DFT results

At the r²SCAN level, orthorhombic HfNbV [Imma] shows a mean Bader charge (Hf) of 1.02 e, a mean Bader charge (Nb) of -0.78 e and a mean Bader charge (V) of -0.23 e. According to r²SCAN, orthorhombic PtSc₃Zn [Cmcm] has a mean Bader charge (Sc) of 1.27 e, a mean Bader charge (Pt) of -2.48 e and a mean Bader charge (Zn) of -1.11 e. At the r²SCAN level, tetragonal AlPd₆Se₂ [I4mm] shows a mean Bader charge (Pd) of -0.24 e, a mean Bader charge (Al) of 1.79 e and a mean Bader charge (Se) of -0.18 e. At the r²SCAN+rVV10 level, hexagonal HISeSr [P6₃mc] shows a mean Bader charge (Sr) of 1.56 e, a mean Bader charge (H) of -0.06 e, a mean Bader charge (Se) of -0.72 e and a mean Bader charge (I) of -0.79 e.